According to DFT (PBEsol), randomly placed interstitial H atoms in Ir (space group Fm-3m) (2.9 per 100 lattice sites) has a density of 22.5 g cm⁻³ and a ΔV/V$_0$ vs. the defect-free crystal with equal site count (uncertainty ≥ 0.5 percentage points) of 0.5 %.
According to PBEsol on HSE06 geometries, a defect pair of a fluorine interstitial and a fluorine interstitial in 4H-silicon carbide (4H polytype, charge -1, spin 1/2, about Cs symmetry, nucleus: Si with 4 C at 1.89 Å, 3.04 Å from the atom with the most spin) (remark: this charge is never the stable one) has a net spin within the atom's Voronoi cell of 0.003 electrons.
According to r²SCAN+rVV10//rev-vdW-DF2, MoOF$_4$* + H* → MoOF$_3$* + HF* on Mo(110) (remark: the same calculation in rev-vdW-DF2 missed its lab check; the saddle is only one stage's, and another may be higher; DFT didn't follow the whole path) has an E$_a$ relative to separately adsorbed reactants of 1.57 eV.
According to PBEsol + Boltzmann transport with a constant mean free path, YVB4 (space group Pbam) (r2SCAN structure, axes c < a < b) (remark: not checked against measurements) has a transverse orbital magnetoresistance Δρ/ρ at Bλ = 100 T nm (averaged over three axes) of 3.4 %, a transverse orbital magnetoresistance Δρ/ρ at Bλ = 1000 T nm (averaged over three axes) of 100 %, a longitudinal orbital magnetoresistance Δρ/ρ at Bℓ = 100 T nm, averaged over three axes of 1.6 % and a longitudinal orbital magnetoresistance Δρ/ρ at Bℓ = 1000 T nm, averaged over three axes of 25 %.
According to r2SCAN meta-GGA, polar orthorhombic (Pca2_1) Hf$_{0.5}$Zr$_{0.5}$O$_2$, Ge on 6.25% of cation sites, uncompensated O vacancies on 3.12% of O sites (stress-free, one quasi-random Hf15Zr15Ge2O62 cell, uniform polarization reversal with oxygen crossing the cation planes, through Pbcm) (remark: the same calculation in r2SCAN+rVV10 missed its lab check; real films switch at far lower fields) has an ideal coercive field from the steepest point of the switching energy profile, forward of 14.2 MV/cm and an intrinsic coercive field from the maximum slope of the switching path, backward of 14.4 MV/cm.
At the HSE06 hybrid DFT level, a defect pair of a native oxygen interstitial and a tin dopant on a silicon site in alpha-quartz silica (charge +1, spin 1/2, about C1 symmetry, nucleus: Si with 4 O at 1.60 to 1.62 Å, 3.5 Å from the atom with the most spin) (remark: the isotropic part lacks core polarization) shows a ²⁹Si principal hyperfine coupling constant (smallest in magnitude) of 0.01 MHz, a ²⁹Si principal hyperfine coupling constant (intermediate in magnitude) of 0.89 MHz and a ²⁹Si A-tensor eigenvalue of greatest magnitude of 0.92 MHz.
According to HSE06 on r²SCAN geometries, an O atom (bonded to 2 In, 1 Ga and 1 Zn; 3.65 Å from the defect) at an O vacancy holding two H (charge +2; as one H on metal and a hydroxyl; the missing O was bonded to 1 In, 1 Ga and 2 Zn; nearest metals Ga at 1.8 Å, In at 2.1 Å, Zn at 2.4 Å, Zn at 2.5 Å and In at 3.5 Å) in melt-quenched amorphous InGaZnO$_4$ (quench rate 270 K/ps) (remark: such values missed their lab check; a learned potential made the glass) has a ¹⁷O quadrupolar coupling constant C_Q of 0.85 MHz.
At the one-shot HSE06 on r²SCAN+rVV10 orbitals and geometries level, a free-standing fluorite (Fm-3m) CeO$_2$(111) slab with 6 cation layers (bare) (remark: this method missed its lab check; the k-mesh can miss a band edge) shows an E$_{vac}$ − E$_{VBM}$(bulk) averaged over both surfaces of 7.22 eV.
According to ωB97M-V//r²SCAN+rVV10, the ligand transfer F* + SiHCl(CH3)2 → Cl* + SiHF(CH3)2, which hands Cl to a top Al atom (originally bonded to 5 F) on surface site with coordination number 5 on α-AlF$_3$(01-12) (1.92 nm² cell) (remark: not checked against measurements) has an adsorption energy before reaction (negative if bound) of -1.10 eV and an energy of reaction from the isolated reactants to the adsorbed products, without desorption of -0.97 eV.
According to PBE0-D3(BJ)/SMD//B3LYP-D4 with 12 explicit outer waters, the displacement of 2 H$_2$O from [Pd(H$_2$O)$_4$]²⁺(aq) by C$_2$H$_4$NO$_2$⁻(aq) to form [Pd(C$_2$H$_4$NO$_2$)(H$_2$O)$_2$]⁺(aq) (ligand, in any protonation state: glycinate) (remark: the same calculation in ωB97M-V/SMD missed its lab check; the method's mean absolute error on like measurements is 2.2 log units; a structure keeps a stray imaginary mode) has a log stability constant (log₁₀ K) at 25 °C of 16.1.
According to r²SCAN+rVV10, perovskite CaTiO$_3$ with 4 Ca replaced by La and 4 Ti by Al in a supercell of 8 formula units (one quasi-random cell, stress-free, space group P1, pseudocubic axes a ≤ b ≤ c) (remark: not checked against measurements; the perovskite cell's tilts and polarity may come from its cation order) has an average bond angle at anions shared by neighboring octahedra of 162.7 deg and a maximum angular distortion of the unit cell from 90° of 0.2 deg.
At the transition-state theory on rev-vdW-DF2//r²SCAN+rVV10 level, HfCl4 adsorbed on a full inhibitor layer of (dimethylamino)trimethylsilane (bound by SiMe3(NMe2) + H* → SiC3H9* + C2H7N; 2.0 per nm²), less one molecule per cell, on β-Si3N4(0001) with 6.0 OH and 6.0 NH per nm² (1.50 nm² cell, gas at 10 Pa) (remark: not checked against measurements; the slab has a lower form; with estimated vibrations) shows a log10 of the equilibrium fractional coverage of the molecular (non-dissociated) precursor state at 250 °C, ignoring its reactions of 0.0.
At the harmonic transition-state theory on r²SCAN+rVV10//rev-vdW-DF2 level, the adsorbed-state dissociation Cu(CF$_3$C(O)CC(CF$_3$)O)* → Cu* + CF$_3$C(O)CC(CF$_3$)O* on θ-CuAl$_2$(001) terminated by Al (remark: the same calculation in rev-vdW-DF2 missed its lab check on barriers; the surface itself rearranges) shows a log10 of the reverse rate constant in s⁻¹ at 300 °C, per site at unit coverages of 5.2.
According to r²SCAN+rVV10, regular network Zn-O bond near the interface of a-In$_3$GaZn$_2$O$_8$ with an a-Al$_2$O$_3$ overlayer (0.6 Å into the amorphous In3GaZn2O8 from interface 2, total charge 0, reaction: Zn-O + H2 → Zn-H + H-O) (remark: one path at one site in one model; may include a change elsewhere in the stack; the reactants have a lower arrangement; not checked against measurements) has an E$_{IS}$ − E(site⁰) − E(H$_2$, gas) of 1.54 eV.
At the harmonic transition-state theory on RPBE//rev-vdW-DF2 level, ligand dissociation over Si-terminated NiSi$_2$(111) (*Ni(CH$_3$NC(CH$_2$)NCH$_3$) → *Ni + *CH$_3$NC(CH$_2$)NCH$_3$) shows a log10 of the forward rate constant in s⁻¹ at 200 °C of 3.4, a log10 of the forward rate constant in s⁻¹ at 300 °C of 5.0, a log10 of the forward rate constant in s⁻¹ at 400 °C of 6.2 and a log10 of the reverse rate constant in s⁻¹ at 300 °C, per site at unit coverages of 2.4.
At the PBE0-D3(BJ)/SMD//B3LYP-D4 level, the aqueous oxidation of the Si-Si bond of SiF-Si at a corner of a ten-atom cage cut from silicon and capped with H, as on a (111) face (a cluster model of silicon) by H2O2 (3 further explicit waters, etchant at 1 mol/L, multistep oxidation) (remark: this method missed its lab check; the change with temperature is unreliable) shows a log10(k$_{Eyring}$/s⁻¹) per bond at 80 °C with 1 mol/L etchant of 0.2.
At the ωB97X-D3(BJ) level, the gas-phase ligand-exchange reaction AlF$_3$ + Si$_2$H$_6$ → AlHF$_2$ + SiH$_3$SiH$_2$F shows an entropy of activation at 298 K with respect to the free reactants (singlet channel, 1 bar standard state) of -147.5 J/(mol K) and a zero-point energy of the singlet transition state relative to the separated reactants of 6.0 kJ/mol.
According to r²SCAN+rVV10//rev-vdW-DF2, AlHF$_2$* → AlF$_2$* + H* on Ru(0001) (remark: this method puts whole depositions too far uphill) has a reaction energy relative to isolated adsorbed species, without coadsorbate interactions of 0.04 eV.
At the r²SCAN on r²SCAN+rVV10 geometries level, a surface Hf atom (bonded to 4 F and O, and to 2 N of the adsorbate; 0.1 Å below the adsorbate-free surface's top heavy atom) beside intact adsorbed SiMe2(NMe2)2 on fluorinated monoclinic HfO$_2$(-111) surface (18.3 F/nm²) (coverage 0.76 per nm²) (remark: the surface is metastable, as it has a lower form; a bond of the surface opens) shows a Bader charge on Hf in the ground state of 2.71 e and a q$_{Bader}$(Hf) with the core hole (hole charge included) of 2.84 e.
At the PBEsol (partly with r²SCAN force constants) + T-matrix and Boltzmann transport level, a silicon dopant on an aluminum site in sapphire (aluminum oxide) (charge -1, no free-carrier scattering, 1e20 defects/cm³, averaged over directions) (remark: the same calculation in r2SCAN missed its lab check on dopants that give free carriers; the defect's scattering is probably a little low; rough, as a distortion around the defect is nearly unstable) shows a lattice thermal conductivity at 300 K with a boundary scattering length of 20 nm of 10.2 W/m-K, a lattice thermal conductivity at 300 K with a boundary scattering length of 100 nm of 15.0 W/m-K and a lattice thermal conductivity at 300 K with a boundary scattering length of 1000 nm of 19.7 W/m-K.
According to CCSD(T)//ωB97X-D3(BJ), the gas-phase dissociative electron attachment e⁻ + SiHEt2 → SiHEt⁻ + C2H5 (remark: not checked against measurements) has a thermochemical threshold E$_{th}$(0 K) of 1.75 eV.
According to r2SCAN meta-GGA, defect complex of an oxygen vacancy and an added nitrogen atom near the a-HfO$_2$/a-InGa$_3$Zn$_2$O$_8$ heterointerface (0.7 Å into the amorphous InGa3Zn2O8 from interface 1) (remark: one site in one model; a metastable level in HSE06; the glass itself may hold the carrier; the same calculation in HSE06 missed its lab check) has a defect level (0/-1) above E$_V$ of a-InGa$_3$Zn$_2$O$_8$ of 1.62 eV.
According to transition-state theory on HSE06-D3(BJ)//r²SCAN+rVV10, HfCl4 adsorbed on hydroxylated monoclinic ZrO2(-111), with 4.5 bridging OH per nm² (1.33 nm² cell) (remark: not checked against measurements; includes a rearrangement of the surface) has an Arrhenius E$_{des}$ for intact molecular desorption at 250 °C of 3.78 eV, a log10[k$_{des}$,mol (s⁻¹)] at 150 °C of -27.7, a log10[k$_{des}$,mol (s⁻¹)] at 250 °C of -19.1, a log10[k$_{des}$,mol (s⁻¹)] at 350 °C of -13.2 and a log10[k$_{des}$,mol (s⁻¹)] at 450 °C of -9.0.
According to HSE06 hybrid DFT, a defect pair of a nitrogen interstitial and a carbon interstitial in diamond cubic silicon (in its lowest form at each charge) has a trap level E$_t$ − E$_v$ (0/-) of 0.84 eV, a pressure coefficient of the (0/-1) transition level relative to the valence band maximum of -8 meV/GPa and a pressure coefficient of E$_C$ − ε(0/-1) of -10 meV/GPa.
At the r²SCAN + a Boltzmann size-effect model level, tetragonal pentamolybdenum trisilicide ((111) top surface, current along [10-1], single crystal with fully diffuse surfaces) (remark: not checked against measurements; its bulk resistivity comes from a calculation that missed its lab check) shows a resistivity of a 5 nm wide square wire at 295 K of 76.3 μΩ cm, a resistivity of a 10 nm wide square wire at 295 K of 58.0 μΩ cm and a resistivity of a 20 nm wide square wire at 295 K of 49.2 μΩ cm.
At the HSE06//r²SCAN+rVV10 level, bare buckled-dimer Ge(100), p(2×2) cell, following hydrogen adsorption to 12.5 × 10¹⁴ cm⁻² (1.28 nm² cell) (remark: a rebuilt layer, which a real surface needn't reach; r2SCAN+rVV10 missed its lab check on level shifts) shows a vacuum-level shift ΔE$_{vac}$ from the unmodified surface, with the slab-interior potential as reference of -0.14 eV.
According to r²SCAN+rVV10, α-In$_2$Se$_3$-like monolayer In$_2$S$_3$ (at +4% biaxial strain, uniform polarization reversal at fixed lattice, starting with the fourfold metal below and sixfold above, s is the path length over all atoms) (remark: not checked against measurements) has a ΔV at s = 0.29 Å (vacuum above minus vacuum below) of -1.56 V, a ΔV at s = 0.59 Å (vacuum above minus vacuum below) of -1.47 V, a ΔV at s = 0.9 Å (vacuum above minus vacuum below) of -1.37 V, a ΔV at s = 1.2 Å (vacuum above minus vacuum below) of -1.23 V, a ΔV at s = 1.5 Å (vacuum above minus vacuum below) of -1.02 V and a ΔV at s = 1.82 Å (vacuum above minus vacuum below) of -0.75 V.
According to HSE06 hybrid DFT, NbPtGe (space group Pnma) (r2SCAN structure, axes b < a < c) has a Sharvin conductance per unit area through the (001) plane of 0.372 ×10¹⁵ S/m², a Sharvin conductance per unit area through the (100) plane of 0.356 ×10¹⁵ S/m², a Sharvin conductance per unit area through the (010) plane of 0.343 ×10¹⁵ S/m², a Sharvin conductance per unit area through the (110) plane of 0.337 ×10¹⁵ S/m², a Sharvin conductance per unit area through the (101) plane of 0.361 ×10¹⁵ S/m² and a Sharvin conductance per unit area through the (011) plane of 0.340 ×10¹⁵ S/m².
According to RPBE, Si diffusion in the fcc Cu matrix, away from grain boundaries (remark: the same calculation in r2SCAN missed its lab check) has a migration energy of the Si–vacancy pair on Cu sites of 0.65 eV.
At the HSE06+rVV10 on r²SCAN+rVV10 geometries level, Rh adatom on free-standing 1H-phase MoS$_2$ monolayer with three missing S columns about a single ring (where it lands, in a periodic sheet of 75 atoms) shows a highest occupied level relative to vacuum on the atom side of -5.98 eV and a LUMO level, with the atom-side vacuum level as zero of -5.15 eV.
At the r²SCAN+rVV10 level, one Na atom on substrate-free monolayer 1H-MoTe$_2$ with an isolated O_Te point defect in the top Te sublayer (where it lands from below) (remark: this method missed its lab check) shows a Δz from the sheet mid-plane (positive upward) of -4.02 Å.
At the RPBE//r²SCAN+rVV10 level, the reaction Zn* + Htfac(g) → Zn(tfac)* + H* (on O) (tfac = trifluoroacetylacetonate) at a top Zn atom (originally bonded to 3 O) on pristine wurtzite ZnO(10-10) (1.34 nm² cell) (remark: not checked against measurements) shows a reaction energy ΔE for taking up the ligand of -0.97 eV.